{"compound": "OsSi", "space_group": "Pm-3m", "system": "Si on Os's site", "method": "PBEsol + dilute-defect thermodynamics", "remark": "not checked against measurements; uses lower magnetic states in which it wasn't relaxed", "Arrhenius formation energy at 300 °C at exact stoichiometry [eV]": 2.94, "Arrhenius formation energy at 300 °C in Os-rich material (0.2 at.% excess Os) [eV]": 5.32, "Arrhenius formation energy at 300 °C in Si-rich material (0.2 at.% excess Si) [eV]": 0.55}
{"compound": "CNH₂* dissociation into CNH* + H* on ScSi(010) (Sc/Si termination, c < a < b setting)", "method": "harmonic transition-state theory on optB88-vdW//rev-vdW-DF2", "remark": "the same calculation in rev-vdW-DF2 missed its lab check on barriers; the program warned about an electronic state", "log10 of the forward rate constant in s⁻¹ at 200 °C": 6.1, "log10 of the forward rate constant in s⁻¹ at 300 °C": 7.4, "log10 of the forward rate constant in s⁻¹ at 400 °C": 8.4}
{"compound": "isolated As⁰–Pd⁰ atom pair", "system": "lab energies for As on stationary Pd, classical scattering off the repulsive wall of the lowest electronic state found", "method": "scalar-relativistic r²SCAN", "remark": "not checked against measurements", "S_n(E = 170 eV) [eV Å²]": 362, "S_n(E = 511 eV) [eV Å²]": 713, "S_n(E = 1704 eV) [eV Å²]": 1300, "S_n(E = 5112 eV) [eV Å²]": 2060}
{"compound": "clean (110) facet of Mo", "system": "reaction toluidine → C7H8N* + H* (by C-H scission; toluidine = p-toluidine), 10 Pa gas pressure, 1.12 nm² cell", "method": "transition-state theory on rev-vdW-DF2//r²SCAN+rVV10", "remark": "this method missed its lab check on sticking probabilities", "Arrhenius activation energy of the surface reaction starting from the adsorbed state at 250 °C [eV]": 0.38, "log10 k_fwd (k_fwd in s⁻¹, adsorbed reactant) at 250 °C": 8.9, "decadic logarithm of the reverse reaction rate constant, k in s⁻¹, at 250 °C": 1.6, "log10 of the probability of reaction per gas-surface collision at 250 °C": 0.0}
{"compound": "amorphous InGaZnO4 of low density (5.53 g/cm³)", "system": "O atom (bonded to 1 In, 1 Ga and 1 Zn; 3.78 Å from the defect) at interstitial H (charge -1; as a hydroxyl; nearest metals Zn at 2.4 Å, Zn at 2.5 Å, Zn at 2.6 Å, In at 3.3 Å and Ga at 3.4 Å)", "method": "HSE06 on r²SCAN geometries", "remark": "such values missed their lab check; a learned potential made the glass; it may ionize in a larger cell; metals trap two of the electrons, and in HSE06 such forms are almost never as stable as charge +1; includes a lasting rearrangement of the glass", "¹⁷O quadrupolar coupling constant C_Q [MHz]": 3.93}
{"compound": "α-titanium silicon carbide", "method": "HSE06", "remark": "not checked against measurements", "areal ballistic conductance for transport normal to the (0001) plane [×10¹⁵ S/m²]": 0.481, "areal ballistic conductance for transport normal to the (10-10) plane [×10¹⁵ S/m²]": 0.472, "areal ballistic conductance for transport normal to the (11-20) plane [×10¹⁵ S/m²]": 0.474, "areal ballistic conductance for transport normal to the (10-11) plane [×10¹⁵ S/m²]": 0.482, "average Sharvin conductance per unit area over all plane orientations [×10¹⁵ S/m²]": 0.504}
{"compound": "clean Si(100)-p(2×2) with buckled dimers", "system": "N atom (bonded to 2 H and C, and to Si of the surface) of intact adsorbed tBuNH2, adsorbed at an areal density of 0.85/nm²", "method": "r²SCAN+rVV10", "min. N-H bond distance [angstrom]": 1.02, "longest N–H bond length [angstrom]": 1.03, "N–C bond length [angstrom]": 1.53, "nitrogen–silicon bond distance to the surface [angstrom]": 1.95, "vertical distance above the highest heavy atom of the adsorbate-free surface [angstrom]": 1.3}
{"compound": "clean (0001) facet of Ru", "system": "AlCl3 adsorbed on a full inhibitor layer of aniline (bound by aniline → C6H6N* + ½ H2; 1.9 per nm²), less one molecule per cell,, slab cell with a surface area of 1.57 nm²", "method": "r²SCAN+rVV10", "remark": "not checked against measurements", "molecular E_ads, negative for exothermic adsorption [eV]": -2.82}
{"compound": "β-Si₃N₄(0001) surface terminated with 6.0 NH₂ and 6.0 NH per nm²", "system": "band of the C-H stretch of CH3 bonded to N (the 2nd highest in wavenumber of 3 such; one mode per cell) at the reacting site after the step N-H* + HfCp(NMe2)3 → N-Hf(C5H5)(NMe2)2* + HNMe2, A_cell = 1.5 nm²", "method": "rev-vdW-DF2", "remark": "not checked against measurements; the product may have lower forms", "infrared intensity I_⊥ (per cell, field perpendicular to the surface plane) [km/mol]": 0.9}
{"compound": "gaseous Si(OMe)", "system": "name: methoxosilicon", "method": "ωB97M-V//ωB97X-D3(BJ)", "spin degeneracy of the electronic ground state": 2}
{"compound": "a-In–Ga–Zn–O with cation ratio In:Ga:Zn = 1:3:6", "system": "Ga atom (bonded to 4 O at 1.83 to 1.87 Å), defect-free, melt-quenched sample 2", "method": "HSE06 on r²SCAN geometries", "remark": "such values missed their lab check; a learned potential made the glass", "C_Q(⁷¹Ga) [MHz]": 15.0}
{"compound": "one Al atom on free-standing monolayer 1H-MoS2 with two S vacancies, one in each face and as close as they can be, at 2% biaxial tension", "method": "rev-vdW-DF2 on r²SCAN+rVV10 geometries", "remark": "the same calculation in r2SCAN+rVV10 missed its lab check", "E_ads at the most favorable site, referenced to the isolated atom, positive for binding [eV]": 2.63, "transition-state energy for penetration relative to the free atom [eV]": -0.75, "energy of the most strongly bound site measured from the adatom state on the pristine sheet [eV]": -0.84, "energy change from an adatom on the pristine sheet to the transition state for crossing the sheet [eV]": 1.05}
{"compound": "bilayer of PtSSe (S-Pt-Se from the bottom) on H-MoTe2 in AbA CbA stacking", "system": "stacking listed bottom to top, anions in uppercase, layers strained to a common in-plane lattice constant", "method": "HSE06-D3(BJ) on r²SCAN+rVV10 geometries", "remark": "not checked against measurements; sensitive to the layer spacing, which this method didn't relax", "relative energy with respect to AbA BaC stacking [meV per unit cell]": -9.70}
{"compound": "AlN(10-10), with one F on each top Al and one H on each top N", "system": "band of the N-H stretch of weakly hydrogen-bonded NH bonded to three Al (6 modes per cell), 0.9 nm² cell", "method": "r²SCAN+rVV10", "position of the band's lowest-lying mode in the harmonic approximation [cm⁻¹]": 3355, "upper end of the band's harmonic frequency range [cm⁻¹]": 3361}
{"compound": "gaseous [Sn(OMe)4]2", "method": "PBE0-D3(BJ)", "dipole moment [D]": 0.02, "ε_HOMO [eV]": -7.64, "calculated frontier orbital energy gap [eV]": 6.15, "zero-point vibrational energy (ZPVE) [kJ/mol]": 882.5, "S°_298 [J/(mol K)]": 817, "harmonic IR peak position of the most intense band [cm⁻¹]": 1105}
{"compound": "titanium disilicide", "space_group": "Fddd", "system": "C54-type, b < a < c setting, uniaxial deformation normal to the (100) plane, zero transverse strain", "method": "r2SCAN", "ΔV/V_0 at 1.2% tensile strain [%]": 1.2, "ΔV/V_0 at 3% tensile strain [%]": 3.0, "ΔV/V_0 at 6% tensile strain [%]": 6.0, "ΔV/V_0 at 9% tensile strain [%]": 9.0, "ΔV/V_0 at 10.5% tensile strain [%]": 10.5, "ΔV/V_0 at 11.2% tensile strain [%]": 11.2}